We ran HSE on monoclinic ordered NaMg0.75Cd0.25H3 (P21/c) and found that its calculated bandgap is 3.3 eV.

When TiVMoN3 (P21/m) is calculated with r²SCAN, the cell volume per atom is 9 Å3/atom.

When monoclinic NbV3O10(110) (P21) is calculated with r²SCAN, the E_surf is 0.5 J/m2.

We ran r2SCAN+rVV10 on Sr5Bi2Sb2 (Cmce) and found that its shear modulus G is 18 GPa and its Young's modulus E is 47 GPa.